Computed values

compound & space group & case & theory & remark & result \\
\hline
amorphous gallium-zinc oxide (5:1 Ga:Zn) & - & O atom (bonded to 2 Ga and 1 Zn; 3.27 Å from the defect) at interstitial H (charge +1; as a hydroxyl; nearest metals Ga at 2.4 Å, Ga at 2.5 Å, Ga at 2.5 Å, Zn at 3.0 Å and Ga at 3.1 Å) & LAK on r2SCAN geometries & such values missed their lab check; a learned potential made the glass & ¹⁷O QCC (C_Q) -4.24 MHz \\
amorphous InGaZnO$_{4}$ surface with OH at an areal density of 6.9 nm⁻² & - & Sn atom (in C5H14NOSn; bonded to O, C and N, and to 2 O of the surface) of the adsorbed product of the step O-Sn(iPr)(NMe2)2* + H2O → O-Sn(iPr)(NMe2)(OH)* + HNMe2 (earlier: Sn(iPr)(NMe2)3 binds at O-H and loses NMe2 as HNMe2), adsorbate coverage of 0.86 per nm² & PBEsol ΔSCF on r2SCAN+rVV10 geometries & not checked against measurements; one small patch, and a learned potential made the glass; the surface is metastable, as it has a lower form; the product may have lower forms & core-level Sn 3d5/2 binding-energy shift (relative to Sn bonded to 3 N and C in gaseous Sn(iPr)(NMe2)3) -0.22 eV \\
bare Au(111) & - & ordered monolayer of the sulfonic acid C12H26O3S (R-SO3H → RSO3* + ½ H2, R = dodecyl), 3.92 molecules per nm², 2 per cell & BEEF-vdW on rev-vdW-DF2 geometries & this kind of calculation missed its lab check; such changes were mostly too negative; without the herringbone reconstruction & change in work function after coating (Δφ) 0.09 eV \\
aqueous cleavage of the Si-H bond of Si-H on the dimer of a nine-atom cage cut from Si(100) and capped with H (a cluster model of silicon) by F⁻ with NH4⁺ & - & 3 extra explicit H2O, [preassociated etchant] = 1 M, associative mechanism & PBE0-D3(BJ)/SMD//B3LYP-D4 & this method missed its lab check & Gibbs free energy barrier at 25 °C (largest rise from the reactants or any preceding minimum) 115.8 kJ/mol; base-10 logarithm of the per-bond Eyring rate in s⁻¹ at 25 °C and a pre-associated etchant concentration of 1 mol L⁻¹ -7.5 \\
amorphous indium-zinc oxide (2:1 In:Zn) & - & O atom (bonded to 3 In and 1 Zn; 2.76 Å from the defect) at an O vacancy holding one H (charge +1; as H on metal; the missing O was bonded to 3 In and 1 Zn; nearest metals Zn at 2.0 Å, In at 2.1 Å, In at 2.2 Å, In at 2.8 Å and In at 3.5 Å) & r2SCAN meta-GGA & such values missed their lab check; a learned potential made the glass & ¹⁷O QCC (C_Q) 2.50 MHz; quadrupolar asymmetry parameter η$_{Q}$ 0.75 \\
cubic nickel silicide (NiSi$_{2}$) & Fm$\bar{3}$m & interstitial C ($\mathrm{C_{i}}$), lowest-energy site, C coordinated by 3 Si and 1 Ni & r2SCAN meta-GGA & - & shortest carbon-silicon distance 1.78 Å; shortest carbon-nickel distance 1.91 Å; distance between the C atom and the closest Si site of the perfect lattice 1.33 Å \\
amorphous 5:1:6 indium-gallium-zinc oxide & - & O atom (bonded to 1 Ga and 3 Zn; 3.80 Å from the defect) at an O vacancy (charge +2; the missing O was bonded to 2 In and 2 Zn; nearest metals Zn at 2.1 Å, In at 2.2 Å, In at 2.3 Å, Zn at 2.4 Å and Zn at 3.2 Å) & LAK on r2SCAN geometries & such values missed their lab check; a learned potential made the glass & ¹⁷O QCC (C_Q) -3.21 MHz \\
FeCl$_{2}$(10$\bar{1}$4) & - & top Fe atom (originally bonded to 5 Cl) carrying 1 NH3, 1.50 nm² supercell & r2SCAN+rVV10 & - & atoms-in-molecules (AIM) Bader charge of Fe 1.34 e; overall QTAIM (Bader) charge of the ligands 0.11 e; outward displacement of the Fe atom 0.26 Å; minimum Fe-surface bond length 2.38 Å; remaining surface coordination of the Fe atom, ligands excluded 5 \\
the transition state of the gas-phase reaction Ru(cyclo[CHCHCHCHN])(EtCp) + SiF(OSiH3)3 → Ru(cyclo[CHCHCHCHN])F + Si(OSiH3)3(cyclo[C(CH2CH3)CHCHCHCH]) & - & singlet path; second reactant: a molecular model of a fluoride; surface modeled: silica & ωB97X-D3(BJ) & - & magnitude of ν$_{imag}$ 116 cm^-1; Hirshfeld group charge Q of the atoms originating from the first reactant 0.48 e \\
substitutional Nb on a top-layer Si site of the Ru/Si-terminated CsCl-structure RuSi(110) surface & - & - & rev-vdW-DF2 & this method missed its lab check on pure metals & E$_{sub}$ (Nb replacing Si, solid Nb and Si as references) 0.52 eV; E$_{segr}$ from a like site at 4.2 Å depth to this site (negative if exothermic) -0.03 eV \\
gaseous Y(OH)(OEt)2⁺ & - & doublet, cation of: diethoxo(hydroxo)yttrium & ωB97X-D3(BJ) & - & ZPVE 4.090 eV \\
cubic titanium nitride (TiN) & Fm$\bar{3}$m & atomic fluorine adsorbed on the (100) surface, unreconstructed vicinal (501) surface, steps along [010], terrace width 10.5 Å, one F per 8.4 Å of step length, F at a step site, bound to 1 step-edge and 1 step-foot Ti atoms & r2SCAN+rVV10 on rescaled PBEsol geometries & not checked against measurements & E − E(most stable terrace site) -0.95 eV \\
4H-SiC & P6$_{3}$mc & Si-F pair ($\mathrm{Si_{C}}$–$\mathrm{F_{i}}$), C(h) site, total magnetization 0 μ_B (q = +1) and 1 μ_B (q = 0), metastable structure at q = +1 & HISS & one charge is never the lowest (negative U); such values missed their lab check & structural relaxation energy of the q = +1 state from the atomic positions of the q = 0 state 1.83 eV \\
silicon dangling bond back-bonded to one oxygen and two germanium atoms near the interface of HfO$_{2}$/SiO$_{2}$ on Si$_{0.75}$Ge$_{0.25}$(001) biaxially strained to match silicon & - & 0.4 Å into the Si0.75Ge0.25 from interface 4, the lower (001) face of Si0.75Ge0.25 against SiO2, total charge 0, reaction: Si• + HF → Si-F + H & LC-ωPBE & one path at one site in one model; the released atom ends up bonded, not free; an end point may not be fully relaxed; more than one step, with one saddle converged; not checked against measurements & apparent activation energy relative to the separated neutral dangling bond and gas-phase HF 0.89 eV \\
clean hexagonal La$_{2}$O$_{3}$(0001) & - & band of the antisymmetric N-C stretch of CH3 bonded to N (mixed with the rock of CH3 bonded to N; one mode per cell) at the reacting site after the step SiMe3(NMe2) → SiMe3* + NMe2*, 1.2 nm² surface cell & rev-vdW-DF2 & not checked against measurements; the product may have lower forms & infrared band strength per cell for out-of-plane polarisation 0.7 km/mol \\
α-cristobalite SiO2(101) with 4.9 single silanols per nm² & - & band of the Hf-N stretch of N bonded to two C and Hf (mixed with the rock of CH3 bonded to N; symmetric N-C stretch of CH3 bonded to N; the higher in wavenumber of 2 such; one mode per cell) at the reacting site after the step O-H* + HfCp(NMe2)3 → O-Hf(C5H5)(NMe2)2* + HNMe2, 1.6 nm² cell & r2SCAN+rVV10 & not checked against measurements; the product may have lower forms & infrared band strength per cell for out-of-plane polarisation 0.1 km/mol \\
B1 MgO & - & B-Ti pair ($\mathrm{B_{Mg}}$–$\mathrm{Ti_{Mg}}$), charge -1, spin 1, about Cs symmetry, nucleus: Ti with 6 O at 2.08 to 2.28 Å and 1 B at 2.17 Å, part of the defect and with the most spin & DD-PBE0 on HSE06 geometries & not checked against measurements & nuclear quadrupole coupling constant C$_{Q}$ of ⁴⁷Ti -37.0 MHz \\
HCHO(a) → CH$_{2}$(a) + O(a) on the Mo(110) surface with a preadsorbed iodine density of 6.2 atoms/nm² & - & supercell area of 1.12 nm² & harmonic transition-state theory on r2SCAN+rVV10//rev-vdW-DF2 & the same calculation in rev-vdW-DF2 missed its lab check on clean surfaces' barriers; any barrier to entering the layer is left out & log₁₀ of the reaction probability per gas-surface collision at 300 °C, without blocking by the layer 0.0 \\
amorphous gallium-zinc oxide (1:1 Ga:Zn) & - & Zn atom (bonded to 4 O; 3.96 Å from the defect) at an O vacancy (charge 0; the missing O was bonded to 2 Ga and 2 Zn; nearest metals Ga at 1.2 Å, Ga at 1.6 Å, Zn at 2.4 Å, Zn at 2.4 Å and Zn at 3.4 Å) & HSE06 on r2SCAN geometries & such values missed their lab check; a learned potential made the glass & ⁶⁷Zn C_Q 29.4 MHz \\
cubic Nb-Al compound Nb$_{3}$Al & Pm$\bar{3}$n & N_Al-derived rearranged defect & r2SCAN + defect scattering theory & not checked against measurements; the lattice has imaginary phonons in one or more functionals; may not be converged with the cell's size; a host atom left its site as it relaxed; probably only metastable against splitting into two defects & residual resistivity per atomic percent in the dilute limit 54.6 μΩ cm per at.% \\
reaction Ir(CH2CHCHCH2)(Cp)* → Ir(Cp)* + CH2CHCHCH2* on Ir(111) precovered with 1.9 (Cp) per nm² & - & supercell area of 1.61 nm² & optB88-vdW//rev-vdW-DF2 & the same calculation in rev-vdW-DF2 missed its lab check on clean surfaces' barriers; the layer has a lower arrangement that the search missed; DFT didn't follow the whole path; it binds differently on the clean surface; the clean surface's value is doubtful & coverage-induced shift of the transition-state energy from its clean-surface value, both relative to the gas phase 0.59 eV \\
Al7BN8 & Cm & Re on Al's site, an ordered alloy, on the 4b site with 4 N neighbours at a mean 1.90 Å & DD-RSH-CAM & - & zero-phonon line energy E$_{ZPL}$ for capture of a hole by the defect with charge +1 3.08 eV; structural relaxation energy after a defect of charge +1 captures a hole 1.21 eV; average phonon energy ⟨ħω⟩ for hole trapping at a defect of charge +1 68 meV; lower limit of the Huang-Rhys parameter for hole capture at q = +1 17.8; classical hole capture barrier (q = +1) 0.73 eV; emission maximum assuming radiative hole capture by a center of charge +1 1.88 eV \\
beta-Ga$_{2}$O$_{3}$ & - & Al-Li pair ($\mathrm{Al_{Ga}}$–$\mathrm{Li_{Ga}}$), charge -1, spin 1/2, on the Ga site with 4 O at a mean 1.84 Å and the Ga site with 6 O at a mean 2.00 Å, about C1 symmetry, nucleus: Ga with 6 O at 1.92 to 2.09 Å, 2.01 Å from the atom with the most spin & r2SCAN on HSE06 geometries & the isotropic part lacks core polarization; in a test radical the isotropic part was over 25% off the all-electron value & isotropic hyperfine parameter a(⁶⁹Ga) -68.7 MHz; b(⁶⁹Ga) (axial hf term, A∥ = a + 2b) -1.12 MHz \\
SiH$_{4}$* dissociation into SiH$_{3}$* and H* on the Si-terminated (112) surface of tetragonal MoSi$_{2}$ with 9.7 preadsorbed F atoms per nm² & - & supercell area of 1.24 nm² & rev-vdW-DF2 & the barrier may be too high, as the path starts above the reactants' lowest state; the surface itself rearranges; the layer rearranges into a higher form than its reference, and a lower one may exist; may include a further rebuilding of the surface & TS Si···H distance (bond cleavage) 1.97 Å; magnitude of the imaginary frequency at the transition state in the rigid-slab approximation 312 cm^-1; Bader charge on the adsorbate in the transition state (net) -0.22 e; ΔE$_{ZPE}$‡ for the forward reaction -0.04 eV \\